Simulation summary

Within DFT-r2SCAN, CaCoOS (space group No. 186) (for T = 300 K) is found to have an ω at 50% κ_ph accumulation (100 nm grains) of 102 1/cm and an ω at 90% κ_ph accumulation (100 nm grains) of 208 1/cm.